Computed values

hydroxylated wurtzite ZnO(0001), with 5.6 bridging OH per nm², surface O atom (bonded to 2 H and Zn; donating an H bond to F, donating an H bond to O; 0.5 Å above the adsorbate-free surface's top heavy atom) beside intact adsorbed MoF6, coverage 0.92 per nm² | r2SCAN+rVV10 (remark: the slab has an unscreened polarization field; partly dissociated, with a bond stretched by over 18%; a bond of the surface opens) | shortest bond length O-H 0.98 Å | longest bond length O-H 0.99 Å | bond length O-Zn 2.01 Å | hydrogen-bond length from H to its acceptor (donated to F) 1.69 Å | hydrogen-bond length from H to its acceptor (donated to O) 1.71 Å
(OH + H)/Ge(100)-(2×1) (one pair per dimer, all OH on one side of the row), surface O atom (bonded to 2 H and Ge; donating an H bond to Cl, donating an H bond to O; 0.1 Å below the adsorbate-free surface's top heavy atom) beside reacted Cl2 (split into Cl (on Ge) and Cl (with no bond to the surface)), surface coverage 0.78 nm⁻² | r2SCAN+rVV10 (remark: other products may be lower) | shortest bond length O-H 0.98 Å | longest bond length O-H 1.05 Å | bond length O-Ge 2.01 Å | hydrogen-bond length from H to its acceptor (donated to Cl) 2.58 Å | hydrogen-bond length from H to its acceptor (donated to O) 1.49 Å
AlN(10-10) with coadsorbed OH and H, one on each first-layer Al and N atom, respectively, surface O atom (bonded to 2 H and Al; donating an H bond to F, donating an H bond to O; 0.1 Å above the adsorbate-free surface's top heavy atom) beside intact adsorbed WF6, surface coverage 1.08 nm⁻² | r2SCAN+rVV10 (remark: the surface is metastable, as it has a lower form; partly dissociated, with a bond stretched by over 18%; at best metastable, as a reacted form is lower; a bond of the surface opens) | shortest bond length O-H 0.99 Å | longest bond length O-H 1.04 Å | bond length O-Al 1.85 Å | hydrogen-bond length from H to its acceptor (donated to F) 1.56 Å | hydrogen-bond length from H to its acceptor (donated to O) 1.45 Å